- InAgO in No. 123: WC electronic density of states near the Fermi level (within about 0.2 eV) 0.240 states/eV per atom, average v_F 5.633 10⁵ m/s